{"compound": "NaSb3O9", "space_group": "P6/mmm", "method": "DFT-LDA", "density of states within about 0.4 eV of the Fermi level [states/eV per atom]": 0.509}